Calculated properties

We ran hybrid DFT (HSE06) on a neutral arsenic antisite on the gallium site (As_Ga) (site 3 of 7) in monoclinic ordered Ga0.875Al0.125As in Cm (48 atoms per supercell, pure elements as reference) (remark: doubtful: it includes the strain energy of another functional's geometry) and found that its defect formation energy is 2.68 eV.